DFT results

Q: What does HSE06 with spin–orbit coupling give for the InAs/AlSb interface grown on InAs(001)?
A: The CBM of AlSb relative to InAs is 1.35 eV, the VBM of InAs relative to AlSb is -0.231 eV, the calculated Eg(InAs) is 0.300 eV and the calculated Eg(AlSb) is 1.42 eV.
Experimentally, the interface of AlSb with InAs has a conduction band offset of 1.35 eV (AlSb's edge is the higher, InAs Gamma minimum to AlSb X minima) and a valence band offset of 0.13 eV (AlSb's edge is the higher, (001) face).

Task: estimate the a dielectric-dependent hybrid with spin–orbit coupling result for the β-Al0.25In0.5Ga1.25O3/β-AlGa0.75In0.25O3 interface grown on β-Al0.75In0.5Ga0.75O3(−201).
Answer: CBM of β-AlGa0.75In0.25O3 relative to β-Al0.25In0.5Ga1.25O3 0.523 eV, calculated Eg(β-Al0.25In0.5Ga1.25O3) 4.63 eV and calculated Eg(β-AlGa0.75In0.25O3) 5.55 eV

Task: estimate the HSE06 with spin–orbit coupling result for the In0.25Ga0.75As0.1875Sb0.8125/In0.1875Al0.8125As0.125Sb0.875 interface grown on GaSb(001).
Answer: CBM of In0.1875Al0.8125As0.125Sb0.875 relative to In0.25Ga0.75As0.1875Sb0.8125 0.758 eV, VBM of In0.25Ga0.75As0.1875Sb0.8125 relative to In0.1875Al0.8125As0.125Sb0.875 0.316 eV, calculated Eg(In0.25Ga0.75As0.1875Sb0.8125) 0.335 eV and calculated Eg(In0.1875Al0.8125As0.125Sb0.875) 1.41 eV

Task: estimate the HSE06 with spin–orbit coupling result for InAs/Al0.6875Ga0.3125As0.5625Sb0.4375 on InP(001).
Answer: CBM of Al0.6875Ga0.3125As0.5625Sb0.4375 relative to InAs 1.14 eV, VBM of InAs relative to Al0.6875Ga0.3125As0.5625Sb0.4375 0.0696 eV, calculated Eg(InAs) 0.319 eV and calculated Eg(Al0.6875Ga0.3125As0.5625Sb0.4375) 1.53 eV

Task: estimate the HSE06 with spin–orbit coupling result for Ge0.9375Sn0.0625/Si on Si0.78125Ge0.21875(110).
Answer: CBM of Si relative to Ge0.9375Sn0.0625 -0.122 eV, VBM of Ge0.9375Sn0.0625 relative to Si 1.10 eV, calculated Eg(Ge0.9375Sn0.0625) 0.0848 eV and calculated Eg(Si) 1.06 eV

Q: What does HSE06 with spin–orbit coupling give for the Ga0.5In0.5As/AlAs interface grown on In0.25Ga0.75As(001)?
A: The CBM of AlAs relative to Ga0.5In0.5As is 0.516 eV, the VBM of Ga0.5In0.5As relative to AlAs is 0.595 eV, the calculated Eg(In0.5Ga0.5As) is 0.731 eV and the calculated Eg(AlAs) is 1.84 eV.

Q: What does HSE06 with spin–orbit coupling give for the Cd0.6875Zn0.3125Se/Cd0.375Mg0.625S0.875Se0.125 interface grown on InP(001)?
A: The CBM of Cd0.375Mg0.625S0.875Se0.125 relative to Cd0.6875Zn0.3125Se is 0.659 eV, the VBM of Cd0.6875Zn0.3125Se relative to Cd0.375Mg0.625S0.875Se0.125 is 0.866 eV, the calculated Eg(Zn0.3125Cd0.6875Se) is 1.56 eV and the calculated Eg(Cd0.375Mg0.625S0.875Se0.125) is 3.08 eV.

Q: What does HSE06 with spin–orbit coupling give for In0.5Ga0.5As/In0.3125Al0.25Ga0.4375As0.8125Sb0.1875 on InP(001)?
A: The CBM of In0.3125Al0.25Ga0.4375As0.8125Sb0.1875 relative to In0.5Ga0.5As is 0.344 eV, the VBM of In0.5Ga0.5As relative to In0.3125Al0.25Ga0.4375As0.8125Sb0.1875 is -0.0746 eV, the calculated Eg(In0.5Ga0.5As) is 0.652 eV and the calculated Eg(In0.3125Al0.25Ga0.4375As0.8125Sb0.1875) is 0.921 eV.